Computed values

When cubic PtCa8 in Fm-3m is calculated with r2SCAN, the bulk modulus K is 20 GPa. When HoOCl in P4/nmm is calculated with r2SCAN+rVV10, the shear modulus μ is 44 GPa and the Young's modulus E is 114 GPa. When the Va(Ca)^× defect in trigonal Cd3Ag2Mg3Ca4As8 in P3m1 is calculated with r2SCAN, the net moment change per monovacancy (ΔM_vac) is 0.00 μB. We ran r2SCAN+rVV10 on the monoclinic Mg6Ca15Sb4As2S12 (0 1 0) surface in C2/m and found that its surface energy is 0.84 J/m2. When trigonal CaGe4O9 in P321 is calculated with HSE06, the theoretical band-gap energy is 5.12 eV. When monoclinic Zn2Ge3O8 in C2/c is calculated with r2SCAN, the shear modulus μ is 45 GPa and the Young's modulus E is 121 GPa. When tetragonal In3Rh2Sb in I-4m2 is calculated with r2SCAN, the average volume per atom is 21.1 Å³/atom. When kyanite-type Al2GeO5 is calculated with r2SCAN, the shear modulus μ is 114 GPa and the Young's modulus E is 281 GPa. When triclinic BaSi7P10 in P1 is calculated with r2SCAN+rVV10, the bulk modulus K is 62 GPa. When triclinic Sn4In7Zn4MoSb15Br in P1 is calculated with r2SCAN+rVV10 (remark: the magnetic order is undecided), the largest local moment is 2.12 μB, the magnetization is 0.03 T and the min(E_non-FM) − E_FM is 0.0 meV per magnetic atom. We ran r2SCAN on the (011) surface of Sr2BN2F in Pnma and found that its surface energy is 0.81 J/m2. We ran r2SCAN on trigonal Pt3Ni2Mn in P-3m1 and found that its bulk modulus K is 201 GPa. We ran r2SCAN on orthorhombic CoLuSi in Pnma and found that its bulk modulus K is 121 GPa. When tetragonal MgSrC4 in P4_2/nnm is calculated with HSE06, the HSE06 minimum same-k energy spacing from the lowest conduction band to the next near the conduction band minimum (up to 5 eV) is 0.12 eV. We ran r2SCAN on tetragonal AlRe4Ta3 in I4/mmm and found that its formation energy from the elements is -0.40 eV/atom. When rhombohedral RhLiTe2 in R-3m is calculated with r2SCAN, the total magnetic moment per atom is 0.00 Bohr magnetons per atom. When the (012) surface of WNiPd in Pmmn (no spin) is calculated with r2SCAN, the vacuum work function is 4.66 eV. We ran r2SCAN on cubic SnPdSc in F-43m and found that its average volume per atom is 21.6 Å³/atom. We ran r2SCAN on RbZr3Ir3Pt2AlAs3 in R3m and found that its total magnetic moment per atom is 0.00 Bohr magnetons per atom. We ran HSE06 on triclinic CoCu11La12O36 in P-1 and found that its density is 7.25 g/cm^3 and its decomposition energy (negative if stable) is 65 meV per atom. We ran r2SCAN on the (001) surface of Pd3Au7 in C2/m (slab: large) and found that its r2SCAN-calculated oxygen adsorption energy ΔE_O is 2.40 eV, its r²SCAN adsorption energy of OOH is 4.16 eV and its ΔE(O*) − ΔE(OOH*) computed with r2SCAN is -1.77 eV. We ran r2SCAN+rVV10 on the tetragonal IrS (1 0 1) surface in P4_2/mmc and found that its surface energy is 0.72 J/m2. We ran DD-r2SCANH with spin-orbit coupling on tetragonal Cd2SF2 in P4_2/nmc and found that its smallest vertical gap relative to the band gap E_g, both from DD-r2SCANH is 0.15 eV. When hexagonal SmCsS2 in P6_3/mmc is calculated with HSE06 (remark: 4f levels left out), the theoretical band-gap energy is 3.10 eV.